{"compound": "iridium", "space_group": "No. 225", "system": "brittle cleavage on a (111) plane containing an interstitial boron layer, 3.91 B per nm² or 1 per 4 primitive cells of the plane, neutral cell, cut between atomic planes 2.22 Å apart", "method": "RPBE on rescaled r2SCAN geometries", "remark": "not checked against measurements", "change in relaxed ideal work of fracture per B atom (energy at the new surface minus that in the bulk, negative if embrittling) [eV]": -1.04, "relative change in relaxed cleavage energy compared with the pristine crystal [%]": -15.4, "relaxed work of separation W_sep (both surfaces combined) [J/m^2]": 3.51}